Simulation summary

Formula	System	Method	Remark	Result
TiN(001)/a-Al2O3/TiN(001) MIM structure	Al atom (bonded to 6 O at 1.87 to 2.19 Å; 3.9 Å into the amorphous Al2O3 from the electrode's outer plane) in a stack	DFT (r2SCAN)	one small model of the interface; the stack has a lower, rebuilt form	net atomic charge of Al from Bader analysis of the ground state 2.60 e; increase in electron population on the core-hole atom from states within about 1 eV of the Fermi energy 0.03
adsorbate-free Al (111) facet	surface Al atom (bonded to 9 Al, and to C of the adsorbate; 0.1 Å above the adsorbate-free surface's top heavy atom) beside intact adsorbed CO, coverage 0.91 per nm²	r2SCAN on r2SCAN+rVV10 geometries	-	Bader atomic charge q(Al) in the electronic ground state 0.60 e; net Bader charge of the core-ionized aluminum atom, core-hole charge included -0.71 e